{"compound": "triclinic HfZrTiTe3S3", "space_group": "P1", "method": "HSEsol+SOC", "remark": "doubtful: it includes the strain energy of another functional's geometry", "energy of mixing from HfZrTiS6 and HfZrTiTe6 in the P312 structure [meV/atom]": 12.30}